Computed values

Calculations on a neutral Zn self-interstitial (Zn(i)) in MgCdZnO3 [No. 186] (48-atom host supercell, chemical potentials taken from the elemental phases) with SCAN+rVV10 (remark: doubtful: it includes the strain energy of another functional's geometry) yield a defect formation energy of 2.1 eV.
Calculations on Pb5CdS6 [No. 164] with PET-MAD-S 1.6 (machine-learned potential) yield a c44 of 33.74 GPa, a νH of 0.328, a vL (polycrystal) of 3.520 km/s, an isotropic aggregate VS of 1.783 km/s and a ΘD (elastic) of 201.9 K.
Calculations on the (10-10) surface of SrSiV2O8 [P-3] (13.8 Å film) with WC (remark: doubtful: it includes the strain energy of another functional's geometry) yield an E_surf of 0.8 J m-2.
With DFT (r2SCAN), we obtain for a Ti substitutional on vanadium (Ti(V)) in Rb2CuVS4 [No. 70] (sublattice concentration 1/4) a cell length a of 5.476 Å, a length of lattice vector b of 13.39 Å, a lattice parameter c of 23.74 Å, an average distance from the dopant site to its 4 nearest neighbors of 2.259 Å and a relative change in volume per atom of 1.212 %.
Calculations on a (010) film of MnPdTe4 (about 8 Å thick ({11-20} on the underlying hexagonal axes), with Ni for the outermost Mn) with hybrid DFT (HSE06) yield a degree of spin polarisation around EF of 19.50 % and a max. atomic spin moment ms of 3.793 μB.
With DFT (r2SCAN), we obtain for Sr substituting for La (7-fold site) in La4Ni3Pb4 [R3] (1 in 12) a substitution energy E_sub of 0.3 eV.
With DFT (PBEsol), we obtain for the Mg2NbPd3 (101) surface [No. 123] (11.3 Å thick) a WF of 4.1 eV.
With DFT (r2SCAN), we obtain for the Ca2CuO3 (100) surface [No. 71] (6.5 Å thick) an E_surf of 1.5 J m-2.
Calculations on a Se substitutional on O (Se(O)) (next to 4 Sc) in ScO2 [No. 12] (sublattice concentration 1/16) with evGW@r2SCAN yield a calculated widest band gap in the vicinity of the Fermi level of 5.480 eV and a calculated energy of the lowest unoccupied state relative to the highest occupied state of 5.480 eV.
With DFT (PBEsol), we obtain for the CrPd4 (110) surface [No. 87] (8.6 Å thick) (remark: not the ground state) a net spin moment of 0.6 μ_B/atom.
With DFT (r2SCAN), we obtain for FeCo3 [R-3m] a volume per atom of 11 Å^3/atom.
Calculations on Ti3GaN [No. 127] with r2SCAN+SOC yield a calculated E_gap of 0.0 eV.